First-principles data

CAM-B3LYP run on MgV2O2F8 (C2/m), +2% biaxial strain in the (001) plane finished: calculated smallest direct gap = 8.856 eV
MACE-MPA-0 (machine-learned potential) run on orthorhombic Al2Ni2AgCu (Amm2) (remark: doubtful: it relaxed to a cell whose proportions differ from the given one's by over 8%) finished: shear modulus (Hill average) = 32.60 GPa, Young's modulus (Hill average) = 90.54 GPa, Poisson's ratio (Hill average) = 0.389, longitudinal speed of sound in a polycrystal = 4.974 km/s, transverse speed of sound in a polycrystal = 2.123 km/s, elastic Debye temperature = 302.9 K